* monoclinic PdAu2Sn6 (space group C2/m, #12): r2SCAN meta-GGA energy of formation -0.08 eV/atom
* orthorhombic HfTi4In (space group Cmmm, #65): r2SCAN meta-GGA energy of formation -0.09 eV/atom